Formula, System, Functional, Remark, Initial-state contribution to the defect-induced O 1s binding-energy shift of an atom 3.4 Å from the defect's center [eV], Initial-state contribution to the defect-induced Si 2p binding-energy shift of an atom 3.6 Å from the defect's center [eV], Initial-state O 1s core-level shift (CLS) in binding energy due to the defect for a single atom at 3.7 Å from its centre (lower in value of 2 inequivalent sites there) [eV], Initial-state contribution to the defect-induced O 1s binding-energy shift ΔEB of an individual atom 3.7 Å from the defect center (algebraically higher of 2 distinct shifts at that distance) [eV], Average initial-state Si 2p BE shift due to the defect for the 2 atoms in the lower-valued of 2 groups 3.8 Å from its center [eV], Initial-state contribution to the defect-induced Si 2p binding-energy shift ΔEB of an individual atom 3.8 Å from the defect center (algebraically higher of 2 distinct shifts at that distance) [eV]
SiO2/Si(001) (model 3), "O dangling bond (backed by one Si) with Cl in place of the O (charge 0; 5.5 Å into the amorphous SiO2 from the interface; nearest its centre are Cl at 0.0 Å, Si at 2.0 Å and O at 2.9 Å) in a stack", PBEsol on HSE06 geometries, atoms' shifts narrowly missed their lab check; one small model of the interface, -0.08, -0.19, 0.04, 0.12, 0.10, 0.17